Task: estimate the TASK result for C on O's site with added H near the interface of amorphous HfO2 on amorphous In2O3 (2.3 Å into the amorphous In2O3 from interface 1) (remark: one site in one model; shallow levels aren't counted; the passivant doesn't stay bonded at the defect; includes a wider rearrangement of the stack; its depth differs with its charge).
Answer: stable charge state q for any E_F in the a-In2O3 gap 7 e